Computed values

compound & system & method & remark & result \\
\hline
baddeleyite-type HfO$_2$ & diffusion of interstitial titanium, path: the lowest for long-range travel along one line, charge +2 & DFT (PBEsol) & a change of spin could lower the barrier; not checked against measurements & lowest eigenvalue of the saddle-point elastic dipole tensor relative to the orientation-averaged ground state (positive for lattice expansion) 0.1 eV; second-largest eigenvalue of the migration dipole tensor P$_{sad}$ − ⟨P$_{gs}$⟩, ground state averaged over its orientations, positive sign for dilation 12.4 eV; ΔP$_{max}$, largest principal elastic dipole of the transition state after subtracting the orientation-averaged ground-state dipole (positive for dilatation of the crystal) 26.3 eV \\
amorphous InGaZnO4 of low density (5.24 g/cm³) & O atom (neighbours Zn at 1.93 Å (which has 4 O), Zn at 2.09 Å (4 O), In at 2.14 Å (5 O), In at 2.17 Å (5 O); 2.39 Å from the defect) at interstitial H (charge 0; as H on metal; nearest metals Zn at 1.7 Å, Zn at 2.3 Å, Zn at 2.9 Å, Ga at 3.1 Å and In at 3.4 Å) & HSE06 on r²SCAN geometries & a learned potential made the glass; this form is never the stable one in HSE06 & ¹⁷O isotropic hfcc -40.2 MHz; ¹⁷O hyperfine tensor eigenvalue closest to zero -23.7 MHz; principal ¹⁷O hyperfine coupling constant of intermediate magnitude -23.9 MHz; principal ¹⁷O HFCC (largest in magnitude) -73.0 MHz \\